adsorbed CH₃CH₂O on Rh(111) with preadsorbed F at 9.9 atoms/nm², 1.01 nm² of surface per periodic cell; rev-vdW-DF2 (remark: this method missed its lab check on clean surfaces); ΔEf (vs. CH₄(g), H₂O(g), H₂(g)) 1.12 eV; adsorption energy penalty vs. the clean surface (positive = weaker binding) -0.07 eV
near-interface Si vacancy, HfO₂/SiO₂ on (001) Si, 1.7 Å inside the Si at interface 1, the upper (001) face against SiO₂, a site bonded to 4 Si, Fermi level at Si VBM, with Si as reservoir; HISS (remark: one site in one model; includes a wider rearrangement of the stack; not converged with the cell's size; not checked against measurements); ΔEf, charge state -2 6.32 eV
Al_Si defect near the interface of SiO₂ with the polar faces of Al₀.₂₅Ga₀.₇₅N, 3.7 Å into the amorphous SiO2 from interface 1, the metal face, (0001), of Al0.25Ga0.75N against SiO2, at a site bonded to 4 O, Fermi level at the VBM of Al0.25Ga0.75N, against fcc Al and Si; r2SCAN (remark: one site in one model; not checked against measurements); ΔEf, charge state -1 2.41 eV
Co/Si-terminated CoSi₂(110) with adsorbed Co(CH₂CHCH)(CO)₃; r2SCAN+rVV10//rev-vdW-DF2 (remark: the same calculation in rev-vdW-DF2 missed its lab check); formation energy referenced to solid Co and gas-phase CH₄, H₂O and H₂ 8.11 eV
Ni(CH2CHCH2)Cp adsorbed on Ni/Si-terminated NiSi(111) precovered with 3.5 CH3 per nm², 1.16 nm² of surface per periodic cell; r2SCAN+rVV10//rev-vdW-DF2 (remark: the same calculation in rev-vdW-DF2 missed its lab check on clean surfaces); energy of formation relative to gaseous CpNi(C3H5) -1.32 eV; adsorption energy penalty vs. the clean surface (positive = weaker binding) 0.83 eV
CH₃O on the θ-CuAl₂(101) surface terminated by Al and Cu; RPBE//rev-vdW-DF2 (remark: the same calculation in rev-vdW-DF2 missed its lab check); ΔEf (vs. CH₄(g), H₂O(g), H₂(g)) 0.48 eV
CH2CCHCC adsorbed on Al-terminated NiAl(100); RPBE//rev-vdW-DF2 (remark: the same calculation in rev-vdW-DF2 missed its lab check); energy of formation from CH₄(g) and H₂(g) 7.27 eV
O_i near the a-HfO₂/a-In₃GaZn₂O₈ interface, 0.5 Å into the amorphous In3GaZn2O8 from interface 2, bonded to 1 Hf + 1 O + 2 Zn at charge 0, bonded to 2 Hf + 1 Zn at charge -2, Fermi level at the VBM of amorphous In3GaZn2O8, against O2 molecules; HISS (remark: one site in one model; not checked against measurements); ΔEf, charge state 0 0.81 eV